DFT results

| crystal | symmetry | system | method | remark | total magnetic moment change ΔM upon vacancy formation [μB] |
|---|---|---|---|---|---|
| SrBe₂N₂ | I4/mcm | neutral nitrogen vacancy defect | r²SCAN+rVV10 | unsure | 0.00 |
| La2Sn2O7 | Fd-3m | neutral O vacancy | DFT-r2SCAN | - | 0.00 |